Calculated properties

In_i in amorphous Al₂O₃, q = +1, mean over supercells by r²SCAN (remark: a learned potential made the glass) -> deformation energy of the glass, initial site of the hop 1.23 eV
Ga at the coincidence boundary between Mo (110) and Ru (0001), lowest-energy site, 1 solute per 1.05 nm², 15:16 coincidence of surface cells, 24.7° rotation, Ru strained 3% and 0.9% by r²SCAN (remark: an idealized interface, with no sites tried inside the Ru) -> smallest Ga-Ru spacing around the Ga solute 2.50 Å, smallest Ga-Mo spacing around the Ga solute 2.63 Å, Bader charge of the gallium solute -0.16 e, Voronoi volume of the Ga solute 15.9 Å³
Pca2₁ ZrO₂ with Si on 3.12% and Ce on 3.12% of the cation sites, zero external stress, one special quasi-random Zr₃₀SiCeO₆₄ cell, domain-wall-free switching with interchange of the spacer and polar layers by r²SCAN (remark: not checked against measurements) -> energy barrier for polarization reversal 10.3 meV per formula unit, energy difference between the reversed and initial states at fixed dopant positions -0.1 meV per formula unit, ferroelectric polarization P_s along c, half of the total reversal 2P_s 43.6 μC/cm2
amorphous In-Ga mixed oxide with a molar In-to-Ga ratio of 1:1, O atom (bonded to 3 In and 1 Ga; 3.32 Å from the defect) at an O vacancy holding one H (charge -1; as H on metal; the missing O was bonded to 1 In and 2 Ga; nearest metals Ga at 1.7 Å, In at 2.0 Å, Ga at 3.0 Å, Ga at 3.5 Å and Ga at 3.5 Å) by r²SCAN (remark: such values missed their lab check; a learned potential made the glass; it may ionize in a larger cell; metals trap two of the electrons, and in HSE06 such forms are almost never as stable as charge +1; includes a lasting rearrangement of the glass) -> ¹⁷O C_Q 2.83 MHz, quadrupolar asymmetry 0.29
θ-Al2O3 (C2/m), Hf on Al's site next to Mg on Al's site, charge +1, spin 1/2, on the Al site with 6 O at a mean 1.93 Å and the Al site with 6 O at a mean 1.93 Å, about C1 symmetry, nucleus: Mg with 6 O at 1.97 to 2.09 Å, part of the defect, 2.08 Å from the atom with the most spin by DD-PBE0 on HSE06 geometries (remark: HSE06, which gave the structure, may spread the hole too far; the isotropic part lacks core polarization) -> A_iso(²⁵Mg) 1.96 MHz, axial component b of the ²⁵Mg hyperfine tensor (A_∥ = A_iso + 2b) -0.28 MHz
amorphous indium gallium zinc oxide with an atomic ratio of In:Ga:Zn = 5:1:6, O atom (neighbours In at 2.05 Å (which has 5 O), In at 2.07 Å (6 O), In at 2.08 Å (5 O)), pristine, quenched model 5, 1 eV broadening, energies calibrated against the measured ZnO peak by LAK with a full core hole on r2SCAN geometries (remark: not checked against measurements; a learned potential made the glass) -> oxygen K-edge photoabsorption cross section at peak 1 of 3 0.79 Mb, cross section at the 2nd of 3 maxima in the O K-edge NEXAFS 0.63 Mb, O K-edge absorption cross section at the 3rd of 3 peaks 0.65 Mb
H elimination from adsorbed AlH₂(acac), giving adsorbed AlH(acac) and H, on Pt(111), acac: acetylacetonate by harmonic transition-state theory on r2SCAN+rVV10//rev-vdW-DF2 (remark: the same calculation in rev-vdW-DF2 missed its lab check on barriers; the saddle is mainly another motion than the bond's breaking) -> lg(k_fwd/s⁻¹) at 200 °C 12.1, lg(k_fwd/s⁻¹) at 300 °C 12.2, lg(k_fwd/s⁻¹) at 400 °C 12.2, log₁₀ of the surface reaction probability per collision from the gas phase at 300 °C -1.1
zincblende GeSi (F4̄3m, no. 216), vacancy-H pair (V_{Si}–Hᵢ), alloy with ordered site occupancy, spin-only moment 2 μ_B at charge state -1, 1 μ_B at charge state -2 by r²SCAN (remark: the spin is unsure; this method missed its lab check) -> transition level ε(−/2−) measured from the VBM 0.66 eV, transition level ε(−/2−) measured down from the CBM 0.12 eV
W(110)/amorphous Al₂O₃/W(110) with an excess of 6.2 O atoms nm⁻², O atom (bonded to 1 Si at 1.61 Å and 2 Al at 1.83 to 1.97 Å; bonded to the added Si; 3.8 Å into the amorphous Al2O3 from the electrode's outer plane) at Si on Al's site (3.1 Å into the amorphous Al2O3 from the electrode's outer plane) in a stack by r2SCAN ΔSCF (remark: atoms' shifts narrowly missed their lab check; one small model of the interface; the stack has a lower, rebuilt form; includes a wider rearrangement of the stack; the oxide's binding energies are probably too high) -> O 1s BE (vs. E_F, calibrated to one measured line) 532.90 eV
β-Si₃N₄(0001) with surface densities of 6.0 nm⁻² for NH₂ and 6.0 nm⁻² for NH, band of the symmetric N-H stretch of weakly hydrogen-bonded NH2 bonded to Si (5 modes per cell) at the reacting site before the step N-MoF5* + NH3 → N-MoF4(NH2)* + HF (earlier: MoF6 binds at N-H and loses F as HF; one surface proton had also moved), lateral cell size 1.5 nm² by PBEsol -> mean bond length ⟨r⟩ of the stretching bonds 1.023 Å
amorphous In-Zn mixed oxide with a molar In-to-Zn ratio of 1:3, O atom (bonded to 4 Zn; 3.86 Å from the defect) at an O vacancy holding one H (charge -1; as H on metal; the missing O was bonded to 1 In and 3 Zn; nearest metals Zn at 1.3 Å, In at 2.0 Å, Zn at 2.1 Å, Zn at 2.3 Å and Zn at 3.1 Å) by HSE06 on r2SCAN geometries (remark: such values missed their lab check; a learned potential made the glass; it may ionize in a larger cell; metals trap two of the electrons, and in HSE06 such forms are almost never as stable as charge +1) -> ¹⁷O C_Q 2.25 MHz
4H-SiC(0001) with one Si–H bond at every outermost Si atom, band of the rock of CH3 bonded to Si (mixed with the antisymmetric Si-C stretch of CH3 bonded to Si; the 2nd highest in wavenumber of 3 such; 2 modes per cell) at the reacting site after the step Si-H* + SiMe3(NMe2) → Si-SiMe3* + HNMe2, lateral cell size 1.0 nm² by r2SCAN+rVV10 (remark: the product may have lower forms) -> intensity-weighted average harmonic wavenumber 765 cm⁻¹